Ag1 Cu5 [No. 123], at 10 GPa by PBEsol -> density of states within about 0.2 eV of the Fermi energy 0.288 states/eV per atom
C3 Ta4 Zr2 [No. 156] by r²SCAN -> density of states within about 0.2 eV of the Fermi energy 0.700 states/eV per atom